Simulation summary

Formula & Space group & System & expt. & Theory & Remark & Result \\
\hline
InGaAl2N4 & Cm & - & - & DFT (LDA) & doubtful: it includes the strain energy of another functional's geometry & formation enthalpy -1.07 eV/atom \\
V2In2N & R-3m & - & - & DFT (r2SCAN) & - & lowest Γ-point phonon frequency excluding acoustic modes (imaginary reported as negative) 55.33 1/cm \\
CdS & P63mc & under 10 GPa & CdS (phase not stated) at ambient pressure: refractive index 2.5 (average over directions); CdS (wurtzite, P63mc) at ambient pressure: electronic permittivity 5.4 & DFT (r2SCAN) & - & average high-frequency dielectric constant 5.463; directionally averaged long-wavelength refractive index 2.337 \\
TaPt3 & P4/mmm & - & - & EAM (force field) & doubtful: it relaxed to a cell whose proportions differ from the given one's by over 8%; without LO-TO splitting & highest optical phonon frequency at Γ 151 1/cm \\